PBEsol gives Mg_{Rh}⁰ in CaMg₄Rh [Pmma] (24-atom supercell, referenced to the pure elements) (remark: doubtful) a defect formation energy of 1.96 eV.
r2SCAN+SOC gives a neutral Sc interstitial in ScIn2S4 [Imma] (28-atom cell) a density of states within about 0.4 eV of the Fermi level of 0.225 states/eV per atom.
r2SCAN gives Ta₂W₄CN₅ [P3m1] an energy of formation of -0.58 eV per atom.
MACE-MPA-0 (machine-learned potential) gives LiCd2GaSe3S [Cm] a transverse speed of sound in a polycrystal of 1.890 km/s and an elastic Debye temperature of 212.1 K.